At the r²SCAN+rVV10 level, the reaction Ru(EtCp)2 → C14H17Ru* + H* (by C-H scission; Ru(EtCp)2 = bis(ethylcyclopentadienyl)ruthenium) at a full inhibitor layer of benzenethiol (bound by PhSH → C6H5S* + ½ H2; 1.9 per nm²), less one molecule per cell, on Ru (0001), bare (lateral cell area: 1.57 nm²) (remark: not checked against measurements; the inhibitors move aside, over an unknown barrier) shows a ΔE_rxn (separated reactants → adsorbed products) of -2.29 eV.